{"compound": "TiGa2", "space_group": "#65", "method": "DFT-r2SCAN", "electrical resistivity of a square nanowire 8 nm wide at 300 K (r2SCAN) [μΩ·cm]": 33.4}
{"compound": "ErSi", "space_group": "#63", "method": "DFT-r2SCAN", "volumetric mass density [g/cm³]": 7.79, "signed distance to the hull of all other phases (positive above) [meV/atom]": -68, "D(E_F) [per eV per atom]": 0.45, "lab value": "density = 7.852 g/cm³ (TlI type, X-ray)"}
{"compound": "RbVB2O6", "space_group": "Pna21", "method": "DFT-r2SCAN", "static ε_r": 9.1}
{"compound": "TaNb2", "space_group": "#139", "method": "DFT-PBEsol", "Allen–Dynes logarithmic average frequency [meV]": 13.3, "London magnetic penetration depth of the defect-free crystal [nm]": 34, "intrinsic coherence length ξ_0 [nm]": 31, "superconducting gap anisotropy on the Fermi surface [%]": 22, "λ_ep⟨(ħω)²⟩ [meV²]": 289}
{"compound": "NaLiAu", "space_group": "#69", "method": "DFT-r2SCAN", "formation enthalpy [eV/atom]": -0.34}
{"compound": "Hf4Nb3Pt", "space_group": "Im-3m", "method": "DFT-r2SCAN", "total magnetic moment per atom [Bohr magnetons per atom]": 0.00}
{"compound": "HF", "space_group": "#36", "method": "G0W0 from r2SCAN", "minimum direct band gap E_g (G0W0 on r2SCAN) [eV]": 14.10, "smallest vertical gap minus band gap by single-shot GW on r2SCAN orbitals [eV]": 0.14}
{"compound": "Sr2Ca4N3Cl3", "space_group": "#164", "method": "DFT-HSE06", "calculated band-gap energy [eV]": 3.21}
{"compound": "Na3AlP2", "space_group": "#72", "method": "DFT-r2SCAN", "total magnetic moment per atom [Bohr magnetons per atom]": 0.00}
{"compound": "Ba2NiZrO6", "space_group": "#225", "method": "DFT-r2SCAN", "formation enthalpy [eV/atom]": -2.67}
{"compound": "chalcopyrite CuGaTe2", "space_group": "#122", "method": "DFT-HSE06", "total magnetic moment per atom [Bohr magnetons per atom]": 0.00}
{"compound": "ScNb3C4", "space_group": "#221", "method": "DFT-r2SCAN", "v_F (rms) [10⁵ m/s]": 7.13}